Simulation summary

- bare Ru(0001) versus amorphous Si3N4 with 4.3 NH2 and 4.3 NH per nm², initial uptake of tetrakis(dimethylamido)titanium after the inhibitor bis(dimethylamino)dimethylsilane (100 Pa; a full layer wherever it stays), precursor at 10 Pa: transition-state theory on r²SCAN+rVV10 (no better than guessing on published processes) (remark: this method missed its lab check on sticking probabilities; first steps on ideal surfaces, not a film's selectivity; one patch of a glass that a learned potential made; the slab has a lower form; this approach missed its lab check on selectivity; uptake on Ru(0001) may be too high) lg of the substrate-to-substrate uptake rate ratio, Ru(0001) divided by Si3N4, T = 150 °C -12.6, lg of the substrate-to-substrate uptake rate ratio, Ru(0001) divided by Si3N4, T = 250 °C -10.7, lg of the substrate-to-substrate uptake rate ratio, Ru(0001) divided by Si3N4, T = 350 °C -9.4